Task: estimate the r²SCAN result for Ag2ZrO3 [C2/m].
Answer: crystallographic density D<sub>x</sub> 6.45 g/cc, formation energy with respect to competing phases 53 meV/atom and energy of cohesion 5.22 eV per atom

Q: What does HSE06 give for monoclinic AlNbO4 [C2/m]?
A: The calculated band gap E<sub>g</sub> is 5.12 eV.